Simulation summary

According to LDA, the ordered NiGe0.5Si0.5 (100) surface (space group P21) (9.2 Å thick) has a DOS near EF (about ±0.2 eV) of 0.376 states/eV per atom.
At the PBE level, the MoPt2-type VNi2 (001) surface (3.8 Å thick) shows a DOS near EF (about ±0.2 eV) of 2.019 states/eV per atom.
According to PBE, the alpha-WP2 (100) surface (7.4 Å thick) has a DOS near EF (about ±0.2 eV) of 0.506 states/eV per atom.
At the vdW-DF-cx level, a 2D sheet of Ta2PdS6 (space group C2/m) (2 monolayers) shows a DOS near EF (about ±0.2 eV) of 0.154 states/eV per atom.
According to PW91, the RuIr (11-20) surface (space group P-6m2) (5.4 Å thick) has a DOS near EF (about ±0.2 eV) of 1.583 states/eV per atom.
According to LDA, the (0001) surface of hcp Rh (space group P63/mmc) (4.3 Å film) has a DOS near EF (about ±0.2 eV) of 1.829 states/eV per atom.
According to vdW-DF, η-AuSn4 (space group Ccce) has a DOS near EF (about ±0.2 eV) of 0.519 states/eV per atom.
According to r2SCAN, PdNiGeSi (space group Pmn21) has a DOS near EF (about ±0.2 eV) of 0.280 states/eV per atom.
According to LDA, CoI2 (space group P-3m1) has a DOS near EF (about ±0.2 eV) of 1.341 states/eV per atom, an avg. Fermi velocity vF of 1.698 10⁵ m/s, a spin polarization ratio near the Fermi energy of 41.68 % and a largest single-site spin moment (m_max) of 1.059 μB.
According to PBE, a 2D sheet of Ta2SiS2 (space group R-3m) (1-layer slab) has a DOS near EF (about ±0.2 eV) of 0.339 states/eV per atom.
According to LDA, the fcc Li (001) surface (15.1 Å thick) has a DOS near EF (about ±0.2 eV) of 0.444 states/eV per atom.
At the PBE level, the Zr2TiN3 (10-10) surface (space group P-3m1) (10.9 Å thick) shows a DOS near EF (about ±0.2 eV) of 0.415 states/eV per atom.
At the PBE level, the ordered NbAs0.5P0.5 (010) surface (space group Imm2) (8.6 Å thick) shows a DOS near EF (about ±0.2 eV) of 0.745 states/eV per atom.
At the PBEsol+D3 level, the Ag3Sb (100) surface (space group Pmmn) (7.4 Å thick) shows a DOS near EF (about ±0.2 eV) of 0.314 states/eV per atom.
According to PBE, GeCSi6 (space group Cm) has a DOS near EF (about ±0.2 eV) of 0.032 states/eV per atom.
At the AM05 level, the NiAs-type CrSb (10-10) surface (13.5 Å thick) shows a DOS near EF (about ±0.2 eV) of 0.549 states/eV per atom, a spin polarization ratio near the Fermi energy of 30.31 % and a largest single-site spin moment (m_max) of 3.136 μB.